Simulation summary

Formula & System & Theory & Remark & Energy relative to the bulk rutile (P42/mnm) phase without strain [meV per cation] & Energy of the equally strained crystal that it was cut from relative to the bulk rutile (P42/mnm) phase without strain [meV per cation] \\
\hline
substrate-free ultrathin film of anatase-type TiO2 (parent space group I41/amd, (101) orientation, 4 cation layers) & at -2% biaxial strain, bare & PBEsol on r2SCAN+rVV10 geometries & not checked against measurements; these methods wrongly put other TiO2 phases below rutile & 125.2 & -39.9 \\